Calculated properties

| formula | space group | method | longitudinal wave speed c_L in a polycrystal [km/s] | polycrystalline transverse sound velocity [km/s] | Debye characteristic temperature from elastic data [K] |
|---|---|---|---|---|---|
| AlBeInS2Se2 | C2 | PBEsol | 4.567 | 2.589 | 305.8 |